Computed values

ZrCuZn2 in F-43m; r2SCAN meta-GGA; λ_e-ph 0.445; mean free path l_e of conduction electrons at 300 K 6.335 nm
Mo₃TaHf₂ in Cmm2; r2SCAN meta-GGA; λ_e-ph 0.951; mean free path l_e of conduction electrons at 300 K 3.452 nm